{"compound": "hexagonal K5NaTe3", "space_group": "No. 189", "method": "PET-MAD-S 1.6+D3(BJ) (machine-learned potential)", "V/N [Å³/atom]": 41.1}
{"compound": "tetragonal Pb2ZrTiO6", "space_group": "No. 87", "system": "-1.2% biaxial strain in the (001) plane", "method": "GGA-PBEsol", "V/N [Å³/atom]": 12.8}
{"compound": "Sr3Tc2O8", "space_group": "R-3m", "method": "PET-OMat-S (machine-learned potential)", "V/N [Å³/atom]": 15.6}
{"compound": "monoclinic IrPt2PdSi4", "space_group": "No. 6", "system": "-1% biaxial strain in the (001) plane", "method": "GGA-PBE", "V/N [Å³/atom]": 14.9}